When Sb₂TeSe₄ in C2/m, No. 12 is calculated with HSE06+D3(BJ) (remark: doubtful: the cell and its end members may not have kept one structure), the enthalpy of mixing ΔH_mix from the C2/m end members Sb₂Te₅ and Sb₂Se₅ is -52.52 meV per atom.